First-principles data

We ran r2SCAN on Ir-193 Moessbauer spectrometry of Ca₃Ga₄Ir₄ (I-43m, cubic) and found that its isomer shift against Ir metal (Ir) is 0.06 mm/s.
When Mg₂Pd₉Sc (P4/mmm, tetragonal) is calculated with r2SCAN, the unscreened plasma energy of free electrons is 4.83 eV, the least unscreened plasma energy over polarisations is 4.57 eV, the lowest plasmon is 8.21 eV, the sunlight absorbed by an opaque piece is 38 %, the daylight through a 10 nm film is 17 % and the width of hyperbolic range is 0.00 eV.
When Ba₃InS₆Y (R-3c, rhombohedral) is calculated with HSE06, the calculated least direct gap is 3.63 eV and the calculated band gap with spin-orbit coupling is 3.46 eV.
When Ba₃Cu₂Ho₂O₁₀Pt (C2/m, monoclinic) is calculated with r2SCAN, the distance to the next valence band of its spin is 0.10 eV.
When CdF₆Ni₂ (P4₂/mnm, tetragonal) is calculated with r2SCAN+U, the electron mass (in the ab plane) is 0.51 m_e and the electron mass (along c) is 0.48 m_e.
We ran r2SCAN on Ag₅BiS₅ (C2/m, monoclinic) and found that its elastic constant (C11) is 56.5 GPa, its elastic constant (C12) is 27.9 GPa, its elastic constant (C13) is 34.6 GPa, its elastic constant (C22) is 137 GPa, its elastic constant (C23) is 37.0 GPa and its elastic constant (C33) is 87.2 GPa.
We ran r2SCAN+rVV10 on Au₂KSb₂U (P-3m1, trigonal) and found that its field gradient Vzz (K) is -0.25 ×10²¹ V/m², its field gradient's asymmetry (K) is 0.07, its quadrupole coupling size (K) is 0.366 MHz, its highest NQR line (K) is 0.183 MHz, its field gradient Vzz (Sb) is -21.8 ×10²¹ V/m² and its field gradient's asymmetry (Sb) is 0.00.
We ran r2SCAN+rVV10 on NpS₄SrTl₂ (P2/m, monoclinic) and found that its nearest neighbours (Np–S) is 2.66 Å, its nearest neighbours (Sr–S) is 2.94 Å and its nearest neighbours (Tl–S) is 3.14 Å.
We ran r2SCAN+rVV10 on S₈Ti₅ (Pm, monoclinic) and found that its elastic constant (C44) is 12.9 GPa, its elastic constant (C55) is 13.0 GPa, its elastic constant (C66) is 60.9 GPa, its elastic constant (C15) is 1.6 GPa, its elastic constant (C25) is -0.8 GPa and its elastic constant (C35) is -0.3 GPa.
We ran r2SCAN on Cs₂O₁₂TeW₃ (P6₃, hexagonal) and found that its formation energy is -2.19 eV per atom.
When MnP₃Rh₄Y₂ (P-4m2, tetragonal) is calculated with r2SCAN, the nearest neighbours (Rh–P) is 2.27 Å, the nearest neighbours (Mn–Rh) is 2.41 Å and the nearest neighbours (Y–P) is 3.04 Å.
When C24H22N4O8S2 (P-1) is calculated with HSE06, the calculated least direct gap is 3.48 eV and the calculated band gap with spin-orbit coupling is 3.47 eV.
When SrCu3Rh4O12 (Im-3) is calculated with r2SCAN+U, the formation energy is -1.19 eV per atom.
When AuPd₆Rh (P4/mmm, tetragonal) is calculated with r2SCAN, the magnetic moment is 0.45 μB per atom.
When Y3Rh7Cu2 (R-3m) is calculated with r2SCAN, the nearest neighbours (Rh–Cu) is 2.56 Å, the nearest neighbours (Rh–Rh) is 2.60 Å, the nearest neighbours (Y–Rh) is 3.01 Å and the nearest neighbours (Y–Cu) is 3.03 Å.
When CuSbF7 (Imma) is calculated with r2SCAN, the sizes of spin moments (with spin-orbit coupling, Cu) is 0.75 μB.